Task: estimate the HSE (33% exact exchange) defect energies in mass action result for a crystal of SnSe with sodium doping of 10^18.15 per cm³, thermally annealed at 275 °C following 325 °C growth at anion share 1 under hydrogen at 10^−2.5 bar (remark: an upper limit).
Answer: log10 of the compensating charge per cm³ 12

Q: What does our DFT code (r2SCAN) give for Al-doped 4H-SiC (10^18.34 cm⁻³) grown at 1500 °C with an anion share of 1 (remark: an upper limit)?
A: The log10 of the compensating charge per cm³ is 12.

Task: estimate the DFT code (r2SCAN) result for 4H-SiC, doped with 10^17.1 cm⁻³ Al and 10^16.2 cm⁻³ Ge, grown at 1300 °C with anion share 0.8 (remark: an upper limit).
Answer: log10 of the compensating charge per cm³ 12

Task: estimate the DFT code (r2SCAN) result for beryllium-doped GaAs with a dopant concentration of 10^19.5 cm⁻³, grown at 550 °C and anion share 0.3 (remark: an upper limit).
Answer: log10 of the compensating charge per cm³ 12

Q: What does VASP (PBEsol with hybrid band edges) give for germanium–silicon with 40% silicon content, grown at 900 °C and doped with gallium to 10^17.2 atoms/cm³ (remark: an upper limit)?
A: The log10 of the compensating charge per cm³ is 12.

Task: estimate the VASP (PBEsol with hybrid band edges) result for WS2, doped with 10^19.5 cm⁻³ Ta, grown at 900 °C with anion share 0.75 (remark: an upper limit).
Answer: log10 of the compensating charge per cm³ 12

Q: What does our DFT code (r2SCAN) give for InAs with 47% GaAs, doped with 10^19.3 cm⁻³ Be, grown at 500 °C with anion share 0.6 (remark: an upper limit)?
A: The log10 of the compensating charge per cm³ is 12.

Task: estimate the HSE (33% exact exchange) defect energies in mass action result for sodium-doped CdTe with a dopant concentration of 10^19.6 cm⁻³, grown at 1000 °C and anion share 1.
Answer: log10 of the compensating charge per cm³ 19.08

Task: estimate the VASP (PBEsol with hybrid band edges) result for WS2, doped with 10^18.5 cm⁻³ Sb, grown at 650 °C with anion share 0.3 (remark: an upper limit).
Answer: log10 of the compensating charge per cm³ 12

Q: What does our DFT code (r2SCAN) give for beryllium-doped AlSb with a dopant concentration of 10^18.1 cm⁻³, grown at 600 °C and anion share 0.55 (remark: an upper limit)?
A: The log10 of the compensating charge per cm³ is 12.

Q: What does VASP (PBEsol with hybrid band edges) give for Ge grown at 800 °C and doped with Ga to 10^18 cm⁻³ (remark: an upper limit)?
A: The log10 of the compensating charge per cm³ is 12.

Q: What does our DFT code (r2SCAN) give for c-BN with 10^18.7 cm⁻³ of Be incorporated during growth at 1700 °C and anion share 1 (remark: an upper limit)?
A: The log10 of the compensating charge per cm³ is 12.

Task: estimate the VASP (PBEsol with hybrid band edges) result for BAs, doped with 10^18.85 cm⁻³ Be, grown at 900 °C with anion share 0.5 and 10^−1 bar of hydrogen, annealed at 700 °C (remark: an upper limit).
Answer: log10 of the compensating charge per cm³ 12

Q: What does HSE (33% exact exchange) defect energies in mass action give for GaSb with 40% AlSb, doped with 10^18 cm⁻³ Zn, grown at 520 °C with anion share 0.5 and 10^−3 bar of hydrogen, annealed at 350 °C (remark: an upper limit)?
A: The log10 of the compensating charge per cm³ is 12.

Q: What does VASP (PBEsol) give for Si with 5% Ge, doped with 10^18.5 cm⁻³ Ga, grown at 700 °C (remark: an upper limit)?
A: The log10 of the compensating charge per cm³ is 12.

Task: estimate the VASP (PBEsol) result for CuAlO2 doped to 10^15.8 cm⁻³ with magnesium, grown at 500 °C in 10^−2 bar of hydrogen with anion and copper shares of 1 and 0.5 respectively, and subsequently annealed at 500 °C (remark: hydrogen from H2 or its compound with the anion, whichever gives it the lower chemical potential; an upper limit).
Answer: log10 of the compensating charge per cm³ 12